Relaxed structures from a DFT study of one impact of a neutral 25 eV Ar atom on initially bare TiN(100), after 5.6 exchanges per nm² of N for O; incident along the normal, on a line that passes 1.02 Å from O at the top and 1.35 Å from Ti 0.2 Å below the top

They can include metastable forms, forms that only their symmetry keeps from distorting, and reference structures, such as a clean host or a free molecule. Many lattices were held, and may come from another functional. Learned potentials proposed many of the starting structures, and made any amorphous part.

A slab (90 N, 10 O and 100 Ti atoms), relaxed in r2SCAN with the first 40 atoms held:
200
Lattice="-4.2243 -12.673 0 12.673 -4.2243 0 0 0 22.6" pbc="T T F"
Ti 4.224 -14.785 2
N 6.336 -14.785 2
Ti 8.449 -14.785 2
Ti -2.112 -12.673 2
N 0 -12.673 2
Ti 2.112 -12.673 2
N 4.224 -12.673 2
Ti 6.336 -12.673 2
N 8.449 -12.673 2
N -2.112 -10.561 2
Ti 0 -10.561 2
N 2.112 -10.561 2
Ti 4.224 -10.561 2
N 6.336 -10.561 2
Ti 8.449 -10.561 2
Ti -2.112 -8.449 2
N 0 -8.449 2
Ti 2.112 -8.449 2
N 4.224 -8.449 2
Ti 6.336 -8.449 2
N 8.449 -8.449 2
Ti 10.561 -8.449 2
N -2.112 -6.337 2
Ti 0 -6.337 2
N 2.112 -6.337 2
Ti 4.224 -6.337 2
N 6.336 -6.337 2
Ti 8.449 -6.337 2
N 10.561 -6.337 2
N 0 -4.224 2
Ti 2.112 -4.224 2
N 4.224 -4.224 2
Ti 6.337 -4.224 2
N 8.449 -4.224 2
Ti 10.561 -4.224 2
Ti 0 -2.112 2
N 2.112 -2.112 2
Ti 4.224 -2.112 2
N 6.337 -2.112 2
N 0 0 2
N 4.222 -14.785 4.03
N 8.451 -14.785 4.03
N -2.114 -12.673 4.03
N 2.114 -12.673 4.03
N 6.334 -12.673 4.03
N -0.002 -10.56 4.03
N 4.227 -10.561 4.03
N 8.447 -10.56 4.03
N -2.11 -8.449 4.03
N 2.11 -8.448 4.03
N 6.339 -8.449 4.03
N 10.559 -8.448 4.03
N 0.002 -6.337 4.03
N 4.222 -6.336 4.03
N 8.451 -6.337 4.03
N 2.114 -4.225 4.03
N 6.334 -4.224 4.03
N 10.563 -4.225 4.03
N -0.002 -2.112 4.03
N 4.227 -2.112 4.03
Ti 6.337 -14.785 4.063
Ti 0 -12.673 4.063
Ti 4.224 -12.673 4.076
Ti 8.449 -12.673 4.063
Ti -2.112 -10.561 4.076
Ti 2.112 -10.561 4.063
Ti 6.337 -10.561 4.076
Ti 0 -8.449 4.076
Ti 4.224 -8.449 4.063
Ti 8.449 -8.449 4.076
Ti -2.112 -6.336 4.063
Ti 2.112 -6.336 4.076
Ti 6.337 -6.336 4.063
Ti 10.561 -6.336 4.076
Ti 0 -4.224 4.063
Ti 4.224 -4.224 4.076
Ti 8.449 -4.224 4.063
Ti 2.112 -2.112 4.063
Ti 6.337 -2.112 4.076
Ti 0 0 4.076
Ti 4.223 -14.783 6.188
N 6.337 -14.785 6.171
Ti 8.45 -14.786 6.188
Ti -2.113 -12.671 6.188
N 0 -12.673 6.171
Ti 2.114 -12.674 6.188
N 4.224 -12.673 6.173
Ti 6.335 -12.671 6.188
N 8.449 -12.673 6.171
N -2.112 -10.561 6.173
Ti -0.001 -10.559 6.188
N 2.112 -10.561 6.171
Ti 4.226 -10.562 6.188
N 6.337 -10.561 6.173
Ti 8.447 -10.559 6.188
Ti -2.111 -8.45 6.188
N 0 -8.448 6.173
Ti 2.111 -8.447 6.188
N 4.224 -8.448 6.171
Ti 6.338 -8.45 6.188
N 8.449 -8.448 6.173
Ti 10.56 -8.447 6.188
N -2.112 -6.336 6.171
Ti 0.001 -6.338 6.188
N 2.112 -6.336 6.173
Ti 4.223 -6.335 6.188
N 6.337 -6.336 6.171
Ti 8.45 -6.338 6.188
N 10.561 -6.336 6.173
N 0 -4.224 6.171
Ti 2.114 -4.226 6.188
N 4.224 -4.224 6.173
Ti 6.335 -4.223 6.188
N 8.449 -4.224 6.171
Ti 10.562 -4.226 6.188
Ti -0.001 -2.11 6.188
N 2.112 -2.112 6.171
Ti 4.226 -2.113 6.188
N 6.337 -2.112 6.173
N 0 0 6.173
Ti 4.224 -12.673 8.244
Ti -2.112 -10.56 8.244
Ti 6.337 -10.56 8.244
Ti 0 -8.448 8.244
Ti 8.449 -8.448 8.244
Ti 2.112 -6.336 8.244
Ti 10.561 -6.336 8.244
Ti 4.224 -4.224 8.244
Ti 6.337 -2.112 8.244
Ti 0 0 8.244
N 4.222 -14.78 8.279
Ti 6.337 -14.785 8.289
N 8.452 -14.789 8.279
N -2.115 -12.668 8.279
Ti 0 -12.673 8.289
N 2.115 -12.677 8.279
N 6.334 -12.668 8.279
Ti 8.449 -12.673 8.289
N -0.003 -10.556 8.279
Ti 2.112 -10.561 8.289
N 4.227 -10.565 8.279
N 8.446 -10.556 8.278
N -2.109 -8.453 8.279
N 6.339 -8.453 8.279
N 2.109 -8.444 8.279
Ti 4.224 -8.448 8.289
N 10.558 -8.444 8.279
Ti -2.112 -6.336 8.289
N 0.003 -6.341 8.279
N 4.222 -6.332 8.279
Ti 6.337 -6.336 8.289
N 8.452 -6.341 8.279
Ti 0 -4.224 8.289
N 2.115 -4.228 8.279
N 6.334 -4.22 8.279
Ti 8.449 -4.224 8.289
N 10.564 -4.228 8.279
N -0.003 -2.107 8.279
Ti 2.112 -2.112 8.289
N 4.227 -2.116 8.279
Ti 4.299 -14.859 10.268
Ti 8.374 -14.71 10.269
Ti -2.037 -12.747 10.268
Ti 6.412 -12.747 10.268
Ti 2.037 -12.598 10.269
Ti 0.075 -10.635 10.268
Ti 8.524 -10.635 10.268
Ti 4.149 -10.486 10.269
Ti 2.187 -8.523 10.268
Ti 10.636 -8.523 10.268
Ti -2.187 -8.374 10.269
Ti 6.262 -8.374 10.269
Ti 4.299 -6.411 10.268
Ti -0.075 -6.262 10.269
Ti 8.374 -6.262 10.269
Ti 6.412 -4.298 10.268
Ti 2.037 -4.149 10.269
Ti 10.486 -4.149 10.269
Ti 0.075 -2.186 10.268
Ti 4.149 -2.037 10.268
N 6.337 -14.785 10.505
N 0 -12.673 10.505
O 4.224 -12.673 10.472
N 8.449 -12.673 10.505
O -2.112 -10.561 10.472
N 2.112 -10.56 10.505
O 6.336 -10.561 10.472
O 0 -8.449 10.472
N 4.224 -8.448 10.505
O 8.449 -8.449 10.472
N -2.112 -6.336 10.505
O 2.112 -6.336 10.472
N 6.337 -6.336 10.505
O 10.561 -6.336 10.472
N 0 -4.224 10.505
O 4.224 -4.224 10.472
N 8.449 -4.224 10.505
N 2.112 -2.112 10.505
O 6.336 -2.112 10.472
O 0 0 10.472

A slab after an impact (90 N, 10 O and 100 Ti atoms), relaxed in r2SCAN with the first 40 atoms held:
200
Lattice="-4.2243 -12.673 0 12.673 -4.2243 0 0 0 22.6" pbc="T T F"
Ti 4.224 -14.785 2
N 6.336 -14.785 2
Ti 8.449 -14.785 2
Ti -2.112 -12.673 2
N 0 -12.673 2
Ti 2.112 -12.673 2
N 4.224 -12.673 2
Ti 6.336 -12.673 2
N 8.449 -12.673 2
N -2.112 -10.561 2
Ti 0 -10.561 2
N 2.112 -10.561 2
Ti 4.224 -10.561 2
N 6.336 -10.561 2
Ti 8.449 -10.561 2
Ti -2.112 -8.449 2
N 0 -8.449 2
Ti 2.112 -8.449 2
N 4.224 -8.449 2
Ti 6.336 -8.449 2
N 8.449 -8.449 2
Ti 10.561 -8.449 2
N -2.112 -6.337 2
Ti 0 -6.337 2
N 2.112 -6.337 2
Ti 4.224 -6.337 2
N 6.336 -6.337 2
Ti 8.449 -6.337 2
N 10.561 -6.337 2
N 0 -4.224 2
Ti 2.112 -4.224 2
N 4.224 -4.224 2
Ti 6.337 -4.224 2
N 8.449 -4.224 2
Ti 10.561 -4.224 2
Ti 0 -2.112 2
N 2.112 -2.112 2
Ti 4.224 -2.112 2
N 6.337 -2.112 2
N 0 0 2
N 4.223 -14.785 4.026
N 8.45 -14.785 4.029
N -2.112 -12.671 4.031
N 2.113 -12.675 4.028
N 6.336 -12.673 4.027
N -0.003 -10.56 4.028
N 4.227 -10.559 4.03
N 8.445 -10.561 4.027
N -2.108 -8.451 4.03
N 2.109 -8.45 4.031
N 6.339 -8.448 4.025
N 10.56 -8.449 4.029
N 0.001 -6.336 4.027
N 4.224 -6.336 4.025
N 8.452 -6.337 4.03
N 2.113 -4.224 4.025
N 6.334 -4.222 4.027
N 10.563 -4.225 4.032
N -0.004 -2.114 4.027
N 4.227 -2.111 3.998
Ti 2.116 -14.784 4.082
Ti 6.335 -14.789 4.061
Ti -0.002 -12.671 4.067
Ti 4.222 -12.67 4.073
Ti 8.452 -12.67 4.062
Ti -2.115 -10.561 4.071
Ti 2.117 -10.564 4.058
Ti 6.336 -10.562 4.076
Ti 10.557 -10.566 4.063
Ti 0.003 -8.446 4.069
Ti 4.217 -8.448 4.06
Ti 8.456 -8.45 4.074
Ti 2.112 -6.339 4.078
Ti 6.34 -6.334 4.059
Ti 10.559 -6.331 4.073
Ti -0.003 -4.225 4.057
Ti 4.225 -4.227 4.081
Ti 8.447 -4.23 4.059
Ti 2.11 -2.108 4.07
Ti 0.006 -0.002 4.074
Ti 4.228 -2.11 6.13
Ti 4.225 -14.789 6.19
N 6.34 -14.786 6.173
Ti 8.451 -14.787 6.192
Ti -2.114 -12.668 6.199
N 0.001 -12.678 6.162
Ti 2.117 -12.672 6.191
N 4.226 -12.678 6.169
Ti 6.334 -12.68 6.184
N 8.443 -12.674 6.168
N -2.112 -10.563 6.169
Ti -0.002 -10.56 6.201
N 2.105 -10.561 6.17
Ti 4.217 -10.561 6.199
N 6.336 -10.559 6.168
Ti 8.452 -10.567 6.184
N 10.559 -10.56 6.168
Ti -2.11 -8.454 6.191
N -0.004 -8.451 6.169
N 4.227 -8.452 6.168
N 8.449 -8.45 6.169
Ti 2.111 -8.448 6.183
Ti 6.332 -8.441 6.182
Ti 10.566 -8.443 6.182
Ti -0.001 -6.343 6.194
N 2.113 -6.336 6.164
Ti 4.226 -6.336 6.188
N 6.339 -6.341 6.169
Ti 8.455 -6.329 6.194
N 10.564 -6.336 6.17
N 0.001 -4.222 6.169
Ti 2.11 -4.231 6.197
N 4.23 -4.217 6.165
Ti 6.348 -4.232 6.191
N 8.453 -4.222 6.169
Ti 10.556 -4.226 6.182
N 12.671 -4.224 6.173
Ti -0.001 -2.113 6.207
N 2.122 -2.113 6.163
N 6.333 -2.114 6.168
Ti 4.227 -12.671 8.239
Ti -2.115 -10.576 8.244
Ti 6.336 -10.561 8.23
Ti 8.443 -8.455 8.235
Ti 0.01 -8.441 8.247
Ti 2.12 -6.332 8.201
Ti 10.567 -6.344 8.241
Ti 4.211 -4.191 8.223
Ti 6.292 -2.104 8.227
Ti 0.008 -0.011 8.24
N 4.209 -14.78 8.284
Ti 6.338 -14.781 8.3
N 8.457 -14.793 8.282
N -2.111 -12.678 8.284
Ti -0.005 -12.72 8.269
N 2.113 -12.678 8.281
N 6.329 -12.666 8.277
Ti 8.439 -12.67 8.285
N -0.008 -10.566 8.285
Ti 2.109 -10.568 8.285
N 4.222 -10.564 8.284
N 8.447 -10.558 8.274
Ti 10.556 -10.551 8.28
N -2.109 -8.455 8.284
N 6.336 -8.454 8.275
N 2.108 -8.447 8.28
Ti 4.222 -8.444 8.287
N 10.562 -8.443 8.278
N 0.004 -6.344 8.286
N 4.222 -6.321 8.286
Ti 6.333 -6.342 8.291
N 8.453 -6.34 8.281
Ti 0.016 -4.227 8.295
N 2.122 -4.227 8.288
N 6.334 -4.22 8.283
Ti 8.452 -4.221 8.293
N 10.57 -4.234 8.281
N 0.013 -2.113 8.288
Ti 2.156 -2.111 8.265
N 4.238 -2.127 8.268
Ti 4.311 -14.855 10.269
Ti 8.368 -14.713 10.269
Ti 6.404 -12.761 10.269
Ti -2.031 -12.747 10.268
Ti 2.025 -12.607 10.267
Ti 0.076 -10.607 10.262
Ti 8.516 -10.625 10.263
Ti 4.144 -10.472 10.271
Ti 2.129 -8.543 10.279
Ti 10.646 -8.517 10.27
Ti -2.178 -8.371 10.266
Ti 6.263 -8.374 10.269
Ti 4.332 -6.389 10.279
Ti -0.102 -6.29 10.28
Ti 8.376 -6.272 10.264
Ti 6.393 -4.302 10.271
Ti 2.088 -4.123 10.286
Ti 10.495 -4.138 10.271
Ti 0.059 -2.209 10.267
O 2.133 -14.772 10.408
N -0.007 -12.67 10.449
O 4.23 -4.227 10.414
N 6.339 -14.787 10.526
O 4.225 -12.668 10.461
N 8.445 -12.668 10.493
O -2.124 -10.574 10.469
N 2.117 -10.568 10.494
O 6.323 -10.564 10.467
N 10.546 -10.563 10.49
O -0.016 -8.451 10.481
N 4.198 -8.427 10.499
O 8.452 -8.447 10.459
N 6.35 -6.334 10.504
O 10.565 -6.333 10.476
N 0.027 -4.252 10.508
N 8.451 -4.224 10.495
N 2.108 -2.105 10.454
O 0.002 -0.003 10.465
Ti 4.199 -2.09 10.9
O 4.29 -2.199 12.535
